Calculations on the FeCo3Al2(001) surface (space group P4/mmm) with r²SCAN+rVV10 yield a surface formation energy of 2.93 J m-2.
Calculations on Ag2HgSiS4 (space group Pmn2_1) with hybrid DFT (HSE06) yield a calculated band gap of 1.68 eV.